Calculated properties

Compound & Method & Remark & Result \\
\hline
Ba$_{2}$NF(10$\bar{1}$4) on an InP(110) substrate & r2SCAN+rVV10 with HSE06 band edges & - & valence offset (film less substrate) 0.00632 eV; conduction offset (film less substrate) 0.463 eV \\
2D heterostructure MoTeS/PtSeTe & r2SCAN+rVV10 with HSE06 band edges & unreliable, as it has next to no gap; this method failed a lab check: barrier for holes & hole barrier from the lower sheet into the upper 1.20 eV \\
Al(111) grown on AlB$_{2}$(10$\bar{1}$1), lattice match 2 & r2SCAN+rVV10 & - & work of separation 1.70 J/m²; shortest distance across 2.18 Å; contact potential -0.353 eV \\
MgF$_{2}$(110) grown on BaO(100) & r2SCAN+rVV10 & - & work of separation 0.616 J/m²; shortest distance across 1.90 Å; interface dipole 1.59 eV \\